DFT results

Q: What does WC give for Sc3Cu2Al (#123)?
A: The mean density of states in a window of roughly ±0.2 eV centred on EF is 0.679 states/eV per atom.

Q: What does HSE give for MgCdZnSe3 (#44)?
A: The ΔEf is -1.01 eV/atom.

Task: estimate the GGA-PBEsol result for the (11-20) surface of CaRuO3 (#167) (8.2 Å film).
Answer: workfunction 4.57 eV

Q: What does r²SCAN give for the (11-20) surface of Sc2SbTe (#160) (6.0 Å film)?
A: The average nearest-neighbor distance is 2.822 Å, the extent of the slab's atomic coordinates along the surface normal is 4.672 Å and the minimum distance between any two atoms is 2.761 Å.

Q: What does HSE give for S substituting for As in In2AsSb (I-42d) (1 in 8)?
A: The calculated HOMO-LUMO energy gap ΔEHL is 0.000 eV.

Q: What does r²SCAN give for BaCoSi (#129)?
A: The total magnetic moment per atom is 0.12 Bohr magnetons per atom.

Task: estimate the GGA-PBEsol result for the (100) surface of MnNi4Ge (C2/m) (7.5 Å film).
Answer: E_surf 2.49 J/m2

Task: estimate the r²SCAN result for the (101) surface of V8Pt (#139) (8.6 Å film).
Answer: workfunction 3.75 eV